Calculations on BaRhAl6 [P4/mmm] with HSE06 hybrid DFT (remark: doubtful: it includes the strain energy of another functional's geometry) yield a ΔE_f of -0.49 eV atom⁻¹.

With DFT (PBEsol), we obtain for ZnSiN2 (zinc silicon nitride) [I-42d] (biaxial ε_∥ = -1.2%, (001) plane) a lowest q = 0 optical phonon frequency ν_opt (minus sign if imaginary) of 178.9 1/cm, a relative permittivity ε_r (electronic contribution, averaged over directions) of 5.206, an average κ_L at 300 K of 60.74 W/m-K, a lattice contribution to the thermal conductivity normal to the c axis at 300 K of 59.46 W/m-K, a lattice contribution to the c-axis thermal conductivity at 300 K of 63.30 W/m-K and a directionally averaged lattice thermal conductivity at 300 K without isotope scattering of 64.39 W/m-K.